Simulation summary

(101) surface of α-cristobalite SiO<sub>2</sub> with 4.9 Q³ silanols/nm², band of the torsion of OH bonded to Si (one mode per cell) at the reacting site before the step Hf-O-H* + SiCl4 → Hf-O-SiCl3* + HCl (earlier: HfCl4 binds at O-H and loses Cl as HCl, then H2O replaces the grafted group's Cl with OH, releasing HCl (three times)), computational cell 1.6 nm² in area by r2SCAN+rVV10 (remark: such values missed their lab check in r2SCAN+rVV10) → harmonic wavenumber 813 cm-1